DFT results

reaction Ti(N(CH3)2)2Cl2* + Si* → Ti(N(CH3)2)2Cl* + SiCl* on Si-terminated C54-TiSi2(111) by harmonic transition-state theory on rev-vdW-DF2 (remark: this method missed its lab check on barriers; the surface itself rearranges; the barrier may be too low, as DFT didn't follow the whole path) -> log10(kf/s⁻¹) at 200 °C, per site at unit coverages 5.2, log10(kf/s⁻¹) at 300 °C, per site at unit coverages 6.6, log10(kf/s⁻¹) at 400 °C, per site at unit coverages 7.6
bare Mo(110), O atom (in C5MoO5; bonded to C; one of 2 alike) of the adsorbed product of the step Mo(CO)6 → Mo(CO)5* + CO*, coverage 0.89 per nm² by r2SCAN+rVV10 (remark: the product may have lower forms) -> O-C bond distance 1.14 angstrom, Δz above the uppermost heavy atom of the adsorbate-free surface 3.8 angstrom